Computed values

crystal	space group	functional	bulk elastic modulus [GPa]
As₅BaSc₈Se₅	P2/m, no. 10	r2SCAN	66
AlFeGa₂Mn₂	Pmm2, no. 25	r2SCAN	114
Al₁₂CoIr₂La₁₂Ni₉	Pm, no. 6	r2SCAN+rVV10	86
LiCaLuMgS4	P2/m	PBEsol	62